compound  space group  method  mean atomic volume [A^3/atom]
LaAu2GaAl  P4/nmm  r2SCAN  20.8